DFT results

## adsorbed B atom on B-precovered Rh(211), precoverage 11.2 × 10¹⁴ cm⁻², lateral cell area: 1.78 nm²
r2SCAN+rVV10//rev-vdW-DF2 results
remark: the same calculation in rev-vdW-DF2 missed its lab check on clean surfaces; the slab's lower magnetic state isn't used
formation energy relative to BH3(g) and H2(g): -1.36 eV

## incoming C atom adsorbed on Mo(110) with 6.2 I per nm² already on the surface, lateral cell area: 1.12 nm²
optB88-vdW//rev-vdW-DF2 results
remark: the same calculation in rev-vdW-DF2 missed its lab check on clean surfaces
formation energy relative to CH4(g) and H2(g): 1.19 eV
ΔΔE_ads vs. clean surface (positive = weaker binding): 0.26 eV